Simulation summary

Formula & Space group & Case & Theory & Remark & Surface energy σ [J/m^2] \\
\hline
RhZn2Ga & P63/mmc & (0001) surface, 11.9 Å film & HSE12s & doubtful: it includes the strain energy of another functional's geometry & 1.16 \\
Ag₇Cu(100) slab & Cmmm & film thickness 11.7 Å & DFT-LDA & doubtful: it includes the strain energy of another functional's geometry & 1.36 \\
Y₄PdNi(001) slab & C2/c & film thickness 7.7 Å & DFT (PBEsol) & - & 1.13 \\
Al₂GeS(110) slab & I-42d & film thickness 5.9 Å & DFT (r2SCAN) & - & 0.83 \\
ordered In₀.₄Ga₀.₆P₀.₂As₀.₈(100) slab & Imm2 & film thickness 8.2 Å & DFT (PBEsol) & - & 0.62 \\
KIrS₂(11-20) slab & P-3m1 & film thickness 11.0 Å & r²SCAN+SOC & doubtful: it includes the strain energy of another functional's geometry & 0.91 \\
TaNi(001) slab & P4/nmm & film thickness 5.8 Å & r²SCAN+rVV10 & - & 4.00 \\
ordered Ta₀.₅Nb₀.₅NiAl₂(010) slab & Cm & film thickness 5.6 Å & DFT (r2SCAN) & - & 1.99 \\
CrAlF6 & R-3 & (11-20) surface, 5.0 Å film & DFT (r2SCAN) & - & 1.06 \\
MgHfPtZn(110) slab & F-43m & film thickness 6.8 Å & DFT (PBEsol) & - & 1.58 \\
TiTaB₃(001) slab & Cmcm & film thickness 9.2 Å & DFT (r2SCAN) & - & 3.83 \\
Cu₅Al(10-10) slab & P-62m & film thickness 15.3 Å & DFT (PBEsol) & - & 1.94 \\
Rb₂KOCl(100) slab & Cmcm & film thickness 4.1 Å & r²SCAN+D4 & - & 0.24 \\
Co₂Sb₃(10-11) slab & R-3c & film thickness 10.5 Å & DFT (r2SCAN) & - & 1.21 \\
LaRh2CoGa4 & R-3m & (11-20) surface, 8.3 Å film & DFT (PBEsol) & - & 1.49 \\
Ru₄Rh₅(110) slab & I4/mmm & film thickness 11.3 Å & DFT (r2SCAN) & - & 3.33 \\
RbTiSe₂(001) slab & C2/c & film thickness 8.3 Å & hybrid DFT (HSE06) & - & 0.54 \\
CaPtGe(100) slab & Imm2 & film thickness 8.6 Å & r²SCAN+rVV10 & doubtful: it includes the strain energy of another functional's geometry & 1.31 \\
TaNb₂Al(110) slab & P4/mmm & film thickness 7.2 Å & DFT (r2SCAN) & - & 2.33 \\
Hf₂CoN₂(001) slab & I4/mmm & film thickness 17.4 Å & hybrid DFT (HSE06) & doubtful: it includes the strain energy of another functional's geometry & 1.55 \\
Mg₄Pt₂Ga₃(100) slab & C2/m & film thickness 13.6 Å & r²SCAN+D3(BJ)-ATM & - & 1.12 \\
BaPdP(100) slab & I4₁md & film thickness 4.4 Å & DFT (PBEsol) & - & 0.77 \\
Zn₂OS(110) slab & I-42d & film thickness 7.0 Å & WC & doubtful: it includes the strain energy of another functional's geometry & 0.81 \\
ScZr2N3 & P-3m1 & (10-10) surface, 11.1 Å film & DFT (r2SCAN) & - & 3.13 \\